When hexagonal Zn (space group P6/mmm) is calculated with r2SCAN+rVV10, the ρ_calc is 6.57 g/cm3, the cohesive energy per atom is 1.54 eV atom⁻¹ and the DOS at EF is 0.249 per eV per atom. Measurements on Zn (P63/mmc) find a cohesive energy of 31.25 kcal/mol, or 1.355 eV per atom (heat of atomisation at 298 K). Measurements on Zn (hexagonal, P63/mmc) find a density of 7.1 g/cm³.